First-principles data

compound  symmetry  theory  result
trigonal KCaNpCl6  P-31c  r²SCAN+rVV10  Np spin moment magnitude (with SOC) 3.55 Bohr magnetons
monoclinic La6C3F2  C2/m  r2SCAN  first-neighbor distance r(La–C) 2.58 angstrom; first-neighbor distance r(La–F) 2.79 angstrom
SrCaSb  I4/mmm  r²SCAN+rVV10  V/N 34.1 Å^3/atom
orthorhombic La3Ru2Cu2Ge4  Immm  r2SCAN  La-5d N(EF) per eV per La atom 0.76; La-4f N(EF) per eV per La atom 0.053; Ru-4d N(EF) per eV per Ru atom 0.47; Cu-3d N(EF) per eV per Cu atom 0.081; Ge-4s N(EF) per eV per Ge atom 0.017; Ge-4p N(EF) per eV per Ge atom 0.21
orthorhombic Sr2Ir2CuSi3  Amm2  r2SCAN  imaginary part of the interband dielectric function at 3 eV 8.9; imaginary part of the interband dielectric function at 5 eV 7.0
monoclinic HgI3  C2  HSE06  calculated bandgap 2.40 eV
orthorhombic indium(I) chloride  Cmcm  r²SCAN+rVV10  Vzz at the In nucleus -6.66 ×10²¹ V/m²; In quadrupolar asymmetry parameter ηQ 0.62; absolute value of eQV_zz/h at the indium nucleus 124 MHz; position of the highest-frequency peak in the indium NQR spectrum 20.0 MHz; Vzz at the Cl nucleus -0.91 ×10²¹ V/m²; Cl quadrupolar asymmetry parameter ηQ 0.69
monoclinic SrCrVO5  C2/c  r²SCAN+U  maximum sphere-projected spin moment 2.26 Bohr magnetons; average spin splitting within 1 eV below the valence band maximum 0.020 eV; splitting between spin-up and spin-down bands averaged over the bottom 1 eV of empty states 0.058 eV; altermagnetic stabilisation energy, min E_other − min EAM -0.1 meV per magnetic atom
BaCa2ZnO4  Cmcm  r2SCAN  V/N 14.9 Å^3/atom
tetragonal ZrNbAs  I4/mmm  r2SCAN  absolute value of eQV_zz/h at the niobium nucleus 65.1 MHz; position of the highest-frequency peak in the niobium NQR spectrum 10.8 MHz; Vzz at the As nucleus 0.44 ×10²¹ V/m²; As quadrupolar asymmetry parameter ηQ 0.00; absolute value of eQV_zz/h at the arsenic nucleus 3.33 MHz; position of the highest-frequency peak in the arsenic NQR spectrum 1.67 MHz
orthorhombic Ra2CmO4  Pbam  r2SCAN  size of the spin moment μS per curium atom with spin-orbit interaction included 5.31 Bohr magnetons
monoclinic BiMnS2Br  C2/m  r2SCAN  Mn spin moment magnitude (with SOC) 4.35 Bohr magnetons
rhombohedral LaMg3Cu8  R3m  r2SCAN  imaginary part of the interband dielectric function at 3 eV 11; imaginary part of the interband dielectric function at 5 eV 5.4
monoclinic NaGa2VO6  C2/c  r²SCAN shifted to the HSE06 gap  refractive index along the b axis at 589 nm 1.88; n(589 nm) at 56° from c 1.88; refractive index at 589 nm in a direction 31° from the a axis 1.91
Tl3RuBr2F6  C2/m  r2SCAN  Vzz at the Ru nucleus -2.65 ×10²¹ V/m²; Ru quadrupolar asymmetry parameter ηQ 0.34; absolute value of eQV_zz/h at the ruthenium nucleus 29.5 MHz; position of the highest-frequency peak in the ruthenium NQR spectrum 8.65 MHz; Vzz at the Br nucleus 11.3 ×10²¹ V/m²; Br quadrupolar asymmetry parameter ηQ 0.16
monoclinic Ca2PtSi2  C2/m  r2SCAN  imaginary part of the interband dielectric function at 3 eV 9.0; imaginary part of the interband dielectric function at 5 eV 6.4
orthorhombic YRuSi  Pnma  r2SCAN  Drude plasma energy ħΩ_p 2.97 eV; root-mean-square Fermi velocity 2.77 ×10⁵ m/s; bulk resistivity × electron mean free path 16.9 ×10⁻¹⁶ Ω m²; ħω_p,min 2.02 eV; ħω_p (max) 3.81 eV; product of resistivity and electron mean free path along the most favourable axis 11.4 ×10⁻¹⁶ Ω m²
orthorhombic Y3Cu4Zn2  Amm2  r2SCAN  worst-axis ρ0λ 22.0 ×10⁻¹⁶ Ω m²
orthorhombic La3ONTe2  Pnma  HSE06  calculated minimum vertical gap between the valence and conduction bands 2.02 eV; calculated Eg^SOC 1.84 eV; calculated min. direct gap (incl. SOC) 1.84 eV
tetragonal LaNi2GeAs  P4/nmm  r2SCAN  CIELAB lightness L* 72; CIE 1976 a* coordinate -1; b* (CIELAB color) 5; chroma (C*ab) 6
orthorhombic V2MnSi  Ama2  r2SCAN  normalized volume derivative of the magnetic moment, (V/M)(dM/dV) 8.56; incompressibility K 149 GPa
AgPdTi2F11  C2/m  r2SCAN  maximum sphere-projected spin moment 1.45 Bohr magnetons
tetragonal ZnAu2SiTe4  I-42m  r²SCAN+rVV10  CIELAB lightness L* 66; CIE 1976 a* coordinate -2; b* (CIELAB color) -4; chroma (C*ab) 4
tetragonal HfNb2Pd5Pt4  I4/mmm  r2SCAN  number of electrons in occupied 5d states per Pt atom 8.9; Pt 5d-band center vs. EF (occupied states) -3.77 eV